## ScBiTe3, neutral Sc vacancy in a sheet, 35-atom cell
r2SCAN results
remark: doubtful
E$_{vac}$ − E$_{VBM}$: 6.0 eV

## AuGaS$_2$ (space group Cc, No. 9), (010) facet, 4.2 Å thick film
HISS results
E$_{vac}$ − E$_{VBM}$: 6.5 eV

## AuCuSeS3 (space group P21/m), (001) surface, 22.9 Å film
r²SCAN+rVV10 results
E$_{vac}$ − E$_{VBM}$: 5.2 eV

## Na$_2$CN$_2$ (space group C2/m, No. 12), (010) facet, 19.8 Å thick film
PBEsol results
E$_{vac}$ − E$_{VBM}$: 4.4 eV